First-principles data

[ωB97M-V/SMD//B3LYP-D4] SiH2(GeH3)-GeH3 cluster model of SiGe at the first transition state of silicon–germanium bond scission by H2F3⁻ in water, 3 further explicit waters, etchant at 1 mol/L, associative path; at this point: Si-F forms and 2 H transfers: Wiberg index of the scissile Si–Ge bond to the leaving group = 0.98, partial charge on the central Si from IAO population analysis = 0.48 e, charge of the departing Ge atom in the intrinsic atomic orbital basis = 0.20 e, Wiberg bond index of the forming Si–F bond = 0.18